First-principles data

We ran PBEsol on Ta2W4Ru [R-3m] (remark: without LO-TO splitting) and found that its highest zone-center phonon is 192 cm-1.